DFT results

An In atom (bonded to 5 O; 3.56 Å from the defect) at an O vacancy (charge +2; the missing O was bonded to 1 In, 1 Ga and 2 Zn; nearest metals In at 2.2 Å, Ga at 2.4 Å, Zn at 2.4 Å, Zn at 2.5 Å and In at 3.6 Å) in non-crystalline InGaZnO$_4$ formed by cooling at 270 kelvin per picosecond was studied in HSE06 on r2SCAN geometries (remark: such values missed their lab check, which had only other elements; a learned potential made the glass), where its indium-115 quadrupolar coupling C_Q equals 199 MHz.